Computed values

Cr2TiHf3Si4 (Amm2) | optB86b-vdW (remark: doubtful: it includes the strain energy of another functional's geometry) | alloy formation enthalpy from the P4/mbm parent compounds Hf2CrSi2 and Ti2CrSi2 7.572 meV atom⁻¹
HfTiCrSi2 (Cmmm) | r2SCAN (remark: doubtful: the cell and its end members may not have kept one structure) | alloy formation enthalpy from the P4/mbm parent compounds Hf2CrSi2 and Ti2CrSi2 10.43 meV atom⁻¹